Sr2NiGa3 (space group Pmm2)
functional: r²SCAN
interband ε2 (0.5 eV): 55
interband ε2 (0.75 eV): 34
interband ε2 (1 eV): 33
interband ε2 (1.25 eV): 15
interband ε2 (1.5 eV): 12
interband ε2 (2 eV): 11

Ba2MgAu4Ga3 (space group P-4m2)
functional: r²SCAN
interband ε2 (0.5 eV): 58
interband ε2 (0.75 eV): 33
interband ε2 (1 eV): 34
interband ε2 (1.25 eV): 27
interband ε2 (1.5 eV): 23
interband ε2 (2 eV): 19

Ni$_{2}$Sb$_{3}$Te (space group Pm, monoclinic)
functional: r²SCAN
interband ε2 (3 eV): 18
interband ε2 (5 eV): 6.8

Sc2Pt2Ga (space group C2/c)
functional: r²SCAN
interband ε2 (3 eV): 11
interband ε2 (5 eV): 9.4

Y$_{8}$C$_{3}$OS$_{4}$ (space group R$\bar{3}$m, rhombohedral)
functional: r²SCAN
interband ε2 (3 eV): 4.3
interband ε2 (5 eV): 5.5

Sr$_{3}$Mg$_{6}$In$_{5}$ (space group Immm, orthorhombic)
functional: r²SCAN
interband ε2 (3 eV): 11
interband ε2 (5 eV): 2.9

La$_{4}$As$_{3}$Te (space group Pmmm, orthorhombic)
functional: r²SCAN+rVV10
interband ε2 (3 eV): 7.7
interband ε2 (5 eV): 8.5

NiCu (space group Pmmn, orthorhombic)
functional: r²SCAN
interband ε2 (3 eV): 10
interband ε2 (5 eV): 5.3

Ca$_{2}$RhPt$_{3}$Al$_{4}$ (space group P$\bar{4}$m2, tetragonal)
functional: r²SCAN
interband ε2 (3 eV): 7.3
interband ε2 (5 eV): 5.3

Zr3Ir2AuZn3 (space group P-62m)
functional: r²SCAN
interband ε2 (3 eV): 14
interband ε2 (5 eV): 11

Zr$_{4}$InGe (space group P4/mcc, tetragonal)
functional: r²SCAN
interband ε2 (3 eV): 11
interband ε2 (5 eV): 10

Sc$_{4}$ZrZn (space group P4/mmm, tetragonal)
functional: r²SCAN
interband ε2 (0.5 eV): 80
interband ε2 (0.75 eV): 53
interband ε2 (1 eV): 35
interband ε2 (1.25 eV): 29
interband ε2 (1.5 eV): 22
interband ε2 (2 eV): 13

Pt4Si (space group I4/m)
functional: r²SCAN
interband ε2 (0.5 eV): 77
interband ε2 (0.75 eV): 41
interband ε2 (1 eV): 35
interband ε2 (1.25 eV): 28
interband ε2 (1.5 eV): 23
interband ε2 (2 eV): 16

Ni$_{3}$Al$_{5}$ (space group C2/c, monoclinic)
functional: r²SCAN
interband ε2 (3 eV): 15
interband ε2 (5 eV): 12

Sc4Ga2Al5 (space group P2/m)
functional: r²SCAN
interband ε2 (3 eV): 15
interband ε2 (5 eV): 11

Y$_{2}$PdAs$_{2}$ (space group P6$_{3}$mc, hexagonal)
functional: r²SCAN
interband ε2 (0.5 eV): 0.16
interband ε2 (0.75 eV): 0.85
interband ε2 (1 eV): 6.3
interband ε2 (1.25 eV): 14
interband ε2 (1.5 eV): 22
interband ε2 (2 eV): 16

LaYAl$_{2}$ (space group Amm2, orthorhombic)
functional: r²SCAN
interband ε2 (0.5 eV): 37
interband ε2 (0.75 eV): 38
interband ε2 (1 eV): 31
interband ε2 (1.25 eV): 23
interband ε2 (1.5 eV): 19
interband ε2 (2 eV): 16

Ta4Ir (space group I4/m)
functional: r²SCAN
interband ε2 (3 eV): 16
interband ε2 (5 eV): 13

FeCrN2 (space group I-42d)
functional: r²SCAN
interband ε2 (3 eV): 10
interband ε2 (5 eV): 7.7

Ta3Ru4Sn (space group Pmmm)
functional: r²SCAN
interband ε2 (3 eV): 26
interband ε2 (5 eV): 14

Ti (space group P6/mmm)
functional: r²SCAN
interband ε2 (3 eV): 20
interband ε2 (5 eV): 7.1

NiZn$_{2}$Al (space group P6$_{3}$/mmc, hexagonal)
functional: r²SCAN
interband ε2 (0.5 eV): 19
interband ε2 (0.75 eV): 19
interband ε2 (1 eV): 11
interband ε2 (1.25 eV): 17
interband ε2 (1.5 eV): 11
interband ε2 (2 eV): 14

Au$_{2}$AlSn (space group P2$_{1}$/m, monoclinic)
functional: r²SCAN
interband ε2 (3 eV): 12
interband ε2 (5 eV): 4.3

Mg$_{6}$In$_{5}$Al (space group Immm, orthorhombic)
functional: r²SCAN
interband ε2 (0.5 eV): 25
interband ε2 (0.75 eV): 9.9
interband ε2 (1 eV): 10
interband ε2 (1.25 eV): 41
interband ε2 (1.5 eV): 22
interband ε2 (2 eV): 32

NiIr$_{2}$Sn$_{4}$ (space group R$\bar{3}$m, rhombohedral)
functional: r²SCAN
interband ε2 (3 eV): 13
interband ε2 (5 eV): 9.4

Ru$_{5}$PtAl$_{6}$ (space group Immm, orthorhombic)
functional: r²SCAN
interband ε2 (3 eV): 11
interband ε2 (5 eV): 6.4

Ta$_{5}$Ge$_{3}$B (space group P6$_{3}$/mcm, hexagonal)
functional: r²SCAN
interband ε2 (0.5 eV): 65
interband ε2 (0.75 eV): 57
interband ε2 (1 eV): 44
interband ε2 (1.25 eV): 34
interband ε2 (1.5 eV): 29
interband ε2 (2 eV): 22

Mg$_{3}$CuGa$_{12}$ (space group P4/mmm, tetragonal)
functional: r²SCAN
interband ε2 (0.5 eV): 142
interband ε2 (0.75 eV): 161
interband ε2 (1 eV): 115
interband ε2 (1.25 eV): 69
interband ε2 (1.5 eV): 39
interband ε2 (2 eV): 17

Ag$_{6}$Au$_{5}$Zn (space group Immm, orthorhombic)
functional: r²SCAN
interband ε2 (0.5 eV): 55
interband ε2 (0.75 eV): 17
interband ε2 (1 eV): 11
interband ε2 (1.25 eV): 8.7
interband ε2 (1.5 eV): 4.3
interband ε2 (2 eV): 2.0

Ca$_{2}$Cu$_{3}$Ge$_{5}$ (space group Ibam, orthorhombic)
functional: r²SCAN
interband ε2 (0.5 eV): 66
interband ε2 (0.75 eV): 39
interband ε2 (1 eV): 32
interband ε2 (1.25 eV): 19
interband ε2 (1.5 eV): 18
interband ε2 (2 eV): 19

Dy$_{3}$Pd$_{2}$Ga$_{9}$ (space group Immm, orthorhombic)
functional: r²SCAN
interband ε2 (3 eV): 18
interband ε2 (5 eV): 8.3

Ca$_{4}$GaSnN$_{2}$ (space group Amm2, orthorhombic)
functional: r²SCAN
interband ε2 (0.5 eV): 25
interband ε2 (0.75 eV): 9.5
interband ε2 (1 eV): 8.7
interband ε2 (1.25 eV): 7.7
interband ε2 (1.5 eV): 6.1
interband ε2 (2 eV): 6.8